r2SCAN+rVV10 gives the etch step (*N)2SiF2 + CH3F(g) → (*N)SiF3 + *N(CH3) (CH3F breaking the Si-N back bond; once the site has reacted with 1 HF) on a-Si$_3$N$_4$ with coverages of 4.3 nm⁻² for F and 4.3 nm⁻² for NH (at the Si that starts bonded to F at 1.58, F at 1.58, N at 1.72 and N at 1.74 Å, whose 1.72 Å bond breaks, 1.16 nm² cell) (remark: its edge-sharing tetrahedra may be unusually reactive; one patch of a glass that a learned potential made; one site of one small amorphous model; the surface is metastable, as it has a lower form) a d(Si–F) of the new bond in the product of 1.58 Å and a d(N–C) of the new bond in the product of 1.49 Å.
r2SCAN+rVV10 gives the etch reaction MgO(s) + 2 HCl(g) + TMEDA(g) → MgCl2(TMEDA)(g) + H2O(g) (TMEDA = tetramethylethylenediamine) of crystalline MgO (Fm-3m) an energy change of the overall reaction per etched atom of -0.89 eV.
transition-state theory on r2SCAN-D4//PBE0-D3(BJ) predicts that the gas-phase reaction WO(OiPr)4 → W(O)H(OiPr)3 + Me2CO (remark: not checked against measurements) has a log10[k∞(200 °C)/s⁻¹] of -5.9, a log10[k∞(300 °C)/s⁻¹] of -2.5 and a log10[k∞(400 °C)/s⁻¹] of -0.1.
HSE06 gives rhombohedral Au$_7$Rb$_4$Sn$_2$ (R-3m, No. 166) (r2SCAN structure) an a-axis ρ₀λ figure of merit in the constant-mean-free-path approximation of 61.8 ×10⁻¹⁶ Ω m², a c-axis ρ₀λ figure of merit in the constant-mean-free-path approximation of 33.3 ×10⁻¹⁶ Ω m² and a product of bulk resistivity and electron mean free path ρ$_{0λ}$ (constant λ, conductivity averaged over directions) of 48.1 ×10⁻¹⁶ Ω m².
HSE06 predicts that La-doped wurtzite Al$_{0.75}$Sc$_{0.25}$N with La on 2.08% of cation sites (stress-free, one quasi-random Al35Sc12LaN48 cell, single domain) (remark: the same calculation in r2SCAN+rVV10 missed its lab check) has a piezoelectric coefficient d$_{33}$ of 14.6 pm/V, a piezoelectric coefficient d$_{31}$ of -5.5 pm/V, a piezoelectric coefficient d$_{15}$ of -3.3 pm/V and an effective d33,f of a film clamped by its substrate, along c of 8.99 pm/V.
transition-state theory on rev-vdW-DF2//r2SCAN+rVV10 gives the reaction O-H* + Hf(NMe2)4 → O-Hf(NMe2)3* + HNMe2 (Hf(NMe2)4 = tetrakis(dimethylamido)hafnium) at a full inhibitor layer of 1,3-diisopropylimidazol-2-ylidene (bound by IiPr + H* → C9H17N2*; 0.7 per nm²) on amorphous SiO$_2$ with 4.1 OH per 100 Å² of surface (1.45 nm² cell, gas at 10 Pa) (remark: not checked against measurements; from a constrained structure, not a true saddle; one patch of a glass that a learned potential made; the slab has a lower form; with estimated vibrations) a log10 of the net rate per site in s⁻¹ at 150 °C, ignoring competing reactions of 4.1, a log10 of the net rate per site in s⁻¹ at 250 °C, ignoring competing reactions of 3.5 and a log10 of the net rate per site in s⁻¹ at 350 °C, ignoring competing reactions of 2.2.
r2SCAN+rVV10 predicts that tetragonal Hf$_{0.5}$Zr$_{0.5}$O$_2$ in P42/nmc with Y at 3.12% and Gd at 3.12% of the cation sites and O vacancies at 1.56% of the O sites for charge neutrality (stress-free, one quasi-random Hf15Zr15YGdO63 cell) has a volume per cation of 33.45 Å^3.
PBEsol gives polar o-phase HfO$_2$ with Zr replacing 25% of the cations plane by plane, in adjacent cation planes normal to its a axis (stress-free, Hf24Zr8O64 cell) an average low-frequency dielectric constant at constant strain of 23.2, a long-axis (a) static dielectric constant, strain-clamped of 20.5, a static dielectric tensor component ε$_{22}$ at constant strain of 25.7 and an ε$_{33}$^S (static, polar axis c) of 23.4.
scalar-relativistic ωB97M-V gives the potassium–ruthenium neutral-atom pair in isolation (lowest electronic state found, relative to the separate atoms) (remark: not checked against measurements) a pair potential V(r) at r = 2 Å of 0.701 eV, a pair potential V(r) at r = 2.2 Å of -0.003 eV, a pair potential V(r) at r = 2.4 Å of -0.575 eV and a pair potential V(r) at r = 2.6 Å of -0.955 eV.
PBEsol on HSE06 geometries predicts that Li on Hf's site in monoclinic HfO2 (P21/c) (charge -2, spin 1/2, about C1 symmetry, nucleus: O with 3 Hf at 2.03 to 2.16 Å, 2.8 Å from the atom with the most spin) (remark: this charge is never the stable one) has a Fermi contact hyperfine coupling a$_{iso}$ of ¹⁷O of -4.71 MHz, a ¹⁷O anisotropic HFCC A$_{aniso}$ (A∥ = A$_{iso}$ + 2A_aniso) of -10.1 MHz, a ¹⁷O nuclear quadrupole coupling e²Qq/h of -1.10 MHz and a spin-up minus spin-down electron count in the atom's Voronoi cell of 0.062 electrons.
PBE0-D3(BJ) predicts that the gas-phase reaction Ga(iPrCp) → Ga + iPrCp (remark: not checked against measurements) has a bond strength as the dissociation enthalpy at T = 298 K of 338.0 kJ/mol and an entropy of reaction at 298 K and 1 bar of 139 J/(mol K).
ωB97M-V//ωB97X-D3(BJ) gives gaseous Hf(NMe2)(OH) (name: (dimethylamido)(hydroxo)hafnium) a change in cation energy upon geometry optimization from the neutral structure of -0.32 eV.